First-principles data

| compound | symmetry | case | theory | remark | result |
|---|---|---|---|---|---|
| SrCa$_3$Ag$_2$Pd$_2$ | No. 115 | - | DFT (r2SCAN) | - | volume 24 Å³ per atom |
| LaRhPdGa$_2$ | No. 119 | Li dopant on a Pd site (LiPd), site fraction 1/5 | hybrid DFT (HSE06) | - | substitution energy 1.5 eV |
| (11$\bar{2}$0)-oriented YCu$_3$P$_2$ surface | No. 164 | d$_{slab}$ = 5.9 Å | DFT (LDA) | - | density of states within about 0.2 eV of the Fermi level 0.292 states/eV per atom |
| (101)-oriented U$_2$BiN$_2$ surface | No. 139 | d$_{slab}$ = 11.0 Å | DFT-PBEsol | - | surface energy 1.4 J/m² |
| (100)-oriented SrMg$_2$AuGa surface | No. 107 | d$_{slab}$ = 8.9 Å | DFT (r2SCAN) | - | mean distance to the nearest neighbour 2.777 Å; distance between the film's outermost nuclei 6.626 Å; shortest distance between two atoms 2.530 Å |
| Mg$_2$VRh$_5$B$_2$ | No. 127 | Ti dopant on a vanadium site (Ti$_{\mathrm{V}}$), site fraction 1/4 | r2SCAN+rVV10 | - | substitution energy -1.1 eV |
| TiNbSe | No. 129 | 2D sheet, thickness 1 layer | HSE06+D3(BJ) | - | theoretical band gap 0.0 eV |
| Ag$_2$SnSe$_3$ | No. 43 | Mn dopant on an Ag site (MnAg) (site 1 of 3), site fraction 1/8 | hybrid DFT (HSE06) | doubtful: the moment doesn't fit the electron count, so bands are partly filled on this k-mesh | theoretical gap between filled and empty levels 0.000 eV; net spin moment of the cell 4.5 μB; largest spin moment on one atom 4.390 μB |
| SrCaO$_4$ | No. 5 | - | DFT (r2SCAN) | - | lattice constant a 7.007 Å; lattice constant b 3.730 Å; lattice constant c 7.229 Å |
| Ti$_{10}$Ga$_6$N | No. 162 | Bi dopant on a Ti site (BiTi) (site 2 of 3), site fraction 1/20 | DFT (r2SCAN) | - | substitution energy 2.2 eV |
| HfZr$_5$N$_6$ | No. 187 | Sc dopant on a Zr site (ScZr) (site 1 of 3), site fraction 1/20 | DFT-PBEsol | - | density of states within about 0.4 eV of the Fermi level 0.254 states/eV per atom |
| K$_8$BC$_7$ | No. 1 | intermediate pair | WC | doubtful: it includes the strain energy of another functional's geometry | interaction energy of the pair (negative for attraction) -0.012 eV |